Task: estimate the RPBE//r²SCAN+rVV10 result for the removal of one surface atom as HfF4(g) on hydroxyl-terminated monoclinic-phase HfO$_{2}$(-111) carrying 2.3 singly coordinated and 2.3 bridging OH groups per nm², after 4.6 OH groups per nm² were each replaced by one F (simulation cell with a 1.31 nm² cross-section parallel to the surface) (remark: not checked against measurements; an upper bound).
Answer: E$_{rem}$, lowest value among the sites found, any ligands sourced from the surface 4.87 eV

Task: estimate the r²SCAN+rVV10 result for the removal of one surface atom as SiI4(g) on Si(100)-(2×1), with one H on each dimer atom, after replacing 5.1 H per nm² by I (1.18 nm² cell) (remark: not checked against measurements; an upper bound).
Answer: E$_{rem}$, lowest value among the sites found, any ligands sourced from the surface 6.99 eV

Q: What does HSE06//r²SCAN+rVV10 give for the removal of one surface atom as SiF4(g) on initially bare Si0.5Ge0.5(100), with buckled dimers (p(2×2)), after adsorbing 6.5 F per nm² (simulation cell with a 1.23 nm² cross-section parallel to the surface) (remark: not checked against measurements; a rebuilt layer, which a real surface needn't reach; an upper bound; one random arrangement of the alloy)?
A: The E$_{rem}$, lowest value among the sites found, any ligands sourced from the surface is 1.26 eV.

Task: estimate the r²SCAN+rVV10 result for the removal of one surface atom as SiF4(g) on restructured amorphous SiO$_{2}$ surface bearing free OH groups following uptake of 4.1 HF per nm² (simulation cell with a 1.45 nm² cross-section parallel to the surface) (remark: not checked against measurements; a rebuilt layer, which a real surface needn't reach; an upper bound; one patch of a glass that a learned potential made).
Answer: E$_{rem}$, lowest value among the sites found, any ligands sourced from the surface 7.82 eV

Q: What does HSE06//r²SCAN+rVV10 give for the removal of one surface atom as NH3(g) on AlN(10-10), with one F on each top Al and one H on each top N, after adsorbing 1.1 HF per nm² (simulation cell with a 0.93 nm² cross-section parallel to the surface) (remark: not checked against measurements; an upper bound)?
A: The E$_{rem}$, lowest value among the sites found, any ligands sourced from the surface is 2.28 eV.

Q: What does r²SCAN+rVV10 give for the removal of one surface atom as H2O(g) on initially bare (111)-oriented bixbyite In$_{2}$O$_{3}$ after a surface uptake of 20.3 × 10¹⁴ H atoms/cm² (simulation cell with a 1.78 nm² cross-section parallel to the surface) (remark: not checked against measurements; a rebuilt layer, which a real surface needn't reach; an upper bound; electrons probably enter the slab's conduction band, so it's sensitive to the cell and method)?
A: The E$_{rem}$, lowest value among the sites found, any ligands sourced from the surface is 0.77 eV.

Task: estimate the HSE06//r²SCAN+rVV10 result for the removal of one surface atom as ZnF2(g) on hydroxylated wurtzite ZnO(0001) bearing 5.6 μ-OH per nm², after F replaced 1.8 OH per nm² (simulation cell with a 1.08 nm² cross-section parallel to the surface) (remark: not checked against measurements; an upper bound; the polar slab has an unscreened field).
Answer: E$_{rem}$, lowest value among the sites found, any ligands sourced from the surface 3.88 eV

Q: What does r²SCAN+rVV10 give for the removal of one surface atom as GeF4(g) on germanium (100) surface, initially bare with p(2×2) buckled dimers, with 9.4 × 10¹⁴ F atoms/cm² adsorbed (simulation cell with a 1.28 nm² cross-section parallel to the surface) (remark: not checked against measurements; a rebuilt layer, which a real surface needn't reach; an upper bound)?
A: The E$_{rem}$, lowest value among the sites found, any ligands sourced from the surface is 2.44 eV.